Simulation summary

Fe₃O₂(BO₃) [P2/m]
functional: r2SCAN+U
E_f: -1.91 eV per atom

Ag2CdSiTe2Se2 [C2], F on Te's site
functional: r2SCAN+rVV10 with HSE06 band edges
(0/+) level relative to the valence band maximum: 1.31 eV
(0/+) level's depth below the conduction band minimum: 0.01 eV

zinc-blende ZnSe [F-43m], Ti diffusing interstitially, +1 charge state, unpaired electrons: 3
functional: HSE06 hybrid DFT
remark: The search reached its limit of time before it had tried every likely hop, so a lower path is likelier than usual; If the spin changes on the way, to 1 unpaired electrons, the barrier in r2SCAN could be as low as 1.28 eV
three-dimensional migration energy: 1.68 eV

C₁₇H₁₆N₂ [P-1], point defect S_N, crystallographic site 2i, (x, y, z) = (0.17, 0.87, 0.19)
functional: r2SCAN+rVV10 with HSE06 band edges
N_unpaired (q = +1): 0.00
N_unpaired (q = 0): 1
N_unpaired (q = -1): 0.00